{"compound": "theta-Al2O3", "system": "(100) surface, thickness t = 5.8 Å", "method": "r2SCAN+D3(BJ)-ATM", "surface energy [J/m2]": 0.90, "lab value": "Al2O3 (phase not stated): mean surface energy 0.905 J/m² (polycrystal)"}
{"compound": "HfTiSi4", "space_group": "Amm2", "system": "(010) surface, 7.2 Å film", "method": "DFT (PBE)", "work function [eV]": 4.53}
{"compound": "Ni3Al4", "space_group": "No. 12", "method": "vdW-DF2", "density of states within about 0.2 eV of the Fermi level [states/eV per atom]": 0.483}
{"compound": "LaFe2Si2", "space_group": "No. 139", "system": "(100) surface, thickness t = 8.1 Å", "method": "rVV10", "remark": "doubtful", "work function [eV]": 4.30}
{"compound": "NbV", "space_group": "No. 65", "method": "DFT (PBE)", "density of states within about 0.2 eV of the Fermi level [states/eV per atom]": 1.650, "mean Fermi velocity [10⁵ m/s]": 3.893}
{"compound": "Hf3S2Se3Te", "space_group": "No. 156", "system": "point defect P_S (site 2 of 2), 1 out of 8", "method": "PBE+D3(BJ)", "remark": "doubtful: the average over energy may be far from the value at the Fermi level itself, and can even change the other way", "density of states within about 0.4 eV of the Fermi level [states/eV per atom]": 0.182}
{"compound": "LiZnSb", "space_group": "No. 186", "method": "HSE06@PBE", "theoretical smallest direct gap [eV]": 1.108}
{"compound": "SrCu2O3", "space_group": "No. 59", "system": "(100) surface, thickness t = 9.9 Å", "method": "PBE+D3(BJ)", "work function [eV]": 4.38}
{"compound": "CoNiGeSi", "space_group": "No. 31", "system": "(010) surface, thickness t = 15.8 Å", "method": "DFT (r2SCAN)", "density of states within about 0.2 eV of the Fermi level [states/eV per atom]": 0.598}
{"compound": "Mg3Zn3Te5Se", "space_group": "P31m", "method": "PET-OMat-S+D3(BJ) (machine-learned potential)", "bulk modulus [GPa]": 43}
{"compound": "Cr2S3", "space_group": "No. 148", "method": "r2SCAN+rVV10", "largest spin moment on one atom [μB]": 2.454, "lab value": "ordered moment 1.72 μB (β, for Cr, 4.2 K, Cr I site)"}
{"compound": "Nb3VSe4Te4", "space_group": "No. 156", "system": "point defect I_Te (site 3 of 4), x_I = 25%", "method": "LDA (VWN)", "density of states within about 0.4 eV of the Fermi level [states/eV per atom]": 0.631, "spin polarisation near the Fermi level [%]": -1.66, "net spin moment of the cell [μB]": 0.271, "largest spin moment on one atom [μB]": 0.250}
{"compound": "ZrTiGe2", "space_group": "R-3m", "method": "DFT (PBE)", "lattice constant a [Å]": 3.817, "lattice constant c [Å]": 18.10, "density [g/cm³]": 6.202, "mean distance to the nearest neighbour [Å]": 2.642, "shortest distance between two atoms [Å]": 2.611}
{"compound": "CdZn4S3Te2", "space_group": "No. 160", "system": "(11-20) surface, thickness t = 4.1 Å", "method": "PET-MAD-S 1.6 (machine-learned potential)", "surface energy [J/m2]": 0.27}
{"compound": "PbFCl-type LaOCl", "system": "(100) surface, thickness t = 10.2 Å", "method": "DFT (PBE)", "remark": "doubtful: it includes the strain energy of another functional's geometry", "surface energy [J/m2]": 0.74}
{"compound": "Ga2CS", "space_group": "No. 160", "system": "(11-20) surface, thickness t = 3.5 Å", "method": "DFT (PBE)", "theoretical band gap [eV]": 1.54}
{"compound": "WGeSi", "space_group": "Cm", "system": "neutral Si vacancy (next to 5 Ge and 5 W), 36-atom cell", "method": "DFT (PBEsol)", "density of states within about 0.4 eV of the Fermi level [states/eV per atom]": 0.310}
{"compound": "eta2-AlCu", "space_group": "No. 12", "system": "(100) surface, thickness t = 6.0 Å", "method": "DFT (r2SCAN)", "work function [eV]": 4.32}
{"compound": "InGa2As3", "space_group": "No. 156", "method": "HSE03", "theoretical widest gap near the Fermi level [eV]": 0.464, "theoretical gap between filled and empty levels [eV]": 0.464}
{"compound": "TaVB4", "space_group": "No. 71", "method": "DFT (PBE)", "bulk modulus [GPa]": 292}
{"compound": "TiTaCN", "space_group": "R3m", "system": "(11-20) surface, 7.7 Å film", "method": "DFT (r2SCAN)", "remark": "doubtful: it includes the strain energy of another functional's geometry", "surface energy [J/m2]": 3.24}
{"compound": "Si3GeSn2", "space_group": "P3m1", "system": "neutral Si interstitial, 24-atom cell", "method": "DFT (LDA)", "density of states within about 0.4 eV of the Fermi level [states/eV per atom]": 0.200}
{"compound": "Ga4AlP4As", "space_group": "No. 160", "system": "(11-20) surface, thickness t = 5.8 Å", "method": "DFT (PBEsol)", "theoretical band gap [eV]": 0.30}
{"compound": "TiP-type HfAs", "space_group": "P63/mmc", "method": "DFT (PBEsol)", "formation energy [eV/atom]": -1.06}
{"compound": "Sc5Ga3O12", "space_group": "No. 146", "method": "DFT (PBE)", "density [g/cm³]": 4.639, "mean distance to the nearest neighbour [Å]": 1.999, "lattice constant a [Å]": 5.253, "lattice constant c [Å]": 28.12, "mean distance from Sc to its 6 nearest neighbours [Å]": 2.132, "mean distance from Ga to its 6 nearest neighbours [Å]": 2.057}
{"compound": "CsK5Cl6", "space_group": "C2/m", "method": "mBJ", "theoretical widest gap near the Fermi level [eV]": 8.015, "theoretical gap between filled and empty levels [eV]": 8.015}
{"compound": "TiNbO4", "space_group": "No. 113", "system": "(100) surface, thickness t = 4.8 Å", "method": "DFT (PBE)", "work function [eV]": 4.35}
{"compound": "TaFe2", "space_group": "No. 227", "system": "point defect Fe_Ta×, 24-atom simulation cell", "method": "DFT (PBE)", "remark": "doubtful", "net spin moment of the cell [μB]": 23.44}
{"compound": "fluorite CdF2", "space_group": "No. 225", "system": "point defect F_i×, 24-atom supercell, F-rich conditions", "method": "DFT (PBE)", "formation energy [eV]": 1.26}
{"compound": "t-ZrO2", "system": "(100) surface, thickness t = 3.6 Å", "method": "RPBE", "ionization energy [eV]": 6.13}
{"compound": "TiCo6Si2Ge4", "space_group": "P-6m2", "method": "PET-OMat-S (machine-learned potential)", "shear modulus (Hill average) [GPa]": 107.3, "Young's modulus (Hill average) [GPa]": 268.5, "highest zone-centre vibration of the computed cell [cm⁻¹]": 420.5, "energy of mixing from TiCo6Ge6 and TiCo6Si6 in the P6/mmm structure [meV/atom]": -0.913, "Poisson's ratio (Hill average)": 0.251, "longitudinal speed of sound in a polycrystal [km/s]": 6.510}
{"compound": "marcasite-type OsP2", "system": "(010) surface, thickness t = 14.7 Å", "method": "hybrid DFT (HSE06)", "ionization energy [eV]": 5.91}